{"formula": "α-cristobalite SiO2(101) with 4.9 single silanols per nm²", "case": "etch step (*O)3Si(NH2) + HF(g) + H2O(g) → (*O)3SiF + H2O(g) + NH3(g) (HF replacing NH2, with H2O as the proton's relay), 1.63 nm² cell", "xc": "rev-vdW-DF2//r2SCAN+rVV10", "remark": "not checked against measurements; a proton is already shared or passed in the adsorbed state; other bonds change too", "combined adsorption energy E_ads of both molecules in the pre-reaction complex (negative if favourable) [eV]": -1.53}